Calculated properties

HSE06 run on Cu7GaAl4 (space group P-1), (001) surface, 19.0 Å film finished: electronic DOS in a window of about ±0.2 eV centered on the Fermi energy = 0.244 states/eV per atom
HSEsol run on CaSnO3 (space group Cmcm), (110) surface, 12.0 Å film finished: calculated E_g (direct) = 3.187 eV
HSE06 run on barium copper oxide (Ba2CuO3) (space group #71), F at the O position (next to 2 Cu), 1-in-15 replacement (remark: doubtful: it includes the strain energy of another functional's geometry) finished: substitution energy = -2.50 eV
r²SCAN run on molybdenum chromium palladium nitride (Mo2CrPdN) (space group #123) (remark: doubtful) finished: lattice parameter a = 4.078 Å, lattice parameter c = 3.979 Å, calculated density = 9.143 g/cm³, mean distance to the closest neighbouring atom = 2.181 Å, mean bond length at the Mo site for 2-fold coordination = 2.039 Å
r²SCAN run on calcium copper oxide (CaCuO2) (space group #65), (110) facet, 8.1 Å thick layer finished: calculated energy band gap = 0.00 eV; vs experimental value: bulk CaCuO2 (P4/mmm): band gap = 1.5 eV
r²SCAN run on intermetallic W4Mo3 (space group #12), neutral W vacancy (next to 4 Mo and 4 W), 28-site supercell, μ_Mo at the Mo-rich limit finished: formation enthalpy = 3.46 eV
r2SCAN+D3(BJ) run on PtSeTe (space group #156), neutral Pt vacancy (site 3 of 5), 45 atoms per supercell, pure elements as reference finished: formation enthalpy = 2.25 eV
r²SCAN run on intermetallic Au3In (space group #221), neutral interstitial C atom, 32-site supercell, μ_Au at the Au-rich limit (remark: doubtful) finished: formation enthalpy = 3.74 eV
r²SCAN run on intermetallic WZn6 (space group #225), Mo at the W position, 1-in-4 replacement finished: substitution energy = -0.48 eV
PET-MAD-S 1.6 (machine-learned potential) run on palladium gallium sulfide (Pd2GaS3) (space group #8) finished: mean atomic volume = 19.2 Å³ per atom
r²SCAN run on intermetallic TiNb5W2Co4 (space group #139) finished: calculated density = 10.08 g/cm³, mean distance to the closest neighbouring atom = 2.699 Å, lattice parameter a = 4.460 Å, lattice parameter c = 18.48 Å, mean bond length at the Ti site for 8-fold coordination = 2.679 Å, mean bond length at the Nb site for 8-fold coordination = 2.716 Å
r²SCAN run on ScBi2SbSe6 (space group #8), ultrathin sheet, 2 layers thick (remark: doubtful) finished: electron affinity = 5.19 eV
AM05 run on barium lanthanum ruthenium oxide (Ba2LaRuO6) (space group #148), Ti at the La position, 1-in-4 replacement (remark: not the ground state) finished: total spin moment m_s of the cell = 11 μB, largest single-site spin moment (m_max) = 1.854 μB
r²SCAN run on ZrTiGe (space group P-62m), (10-10) surface, 18.3 Å film finished: calculated energy band gap = 0.00 eV
HSEsol run on Mg3SSe2 (space group #71), (100) facet, 7.6 Å thick layer finished: electron affinity = 3.41 eV
r²SCAN run on 15R-carborundum, Ir at the Si position (site 2 of 5), 1-in-20 replacement finished: lattice parameter a = 3.096 Å, lattice parameter c = 37.94 Å, mean dopant-site bond length (CN = 4) = 2.004 Å, atomic volume change ΔΩ/Ω_0 = 1.570 %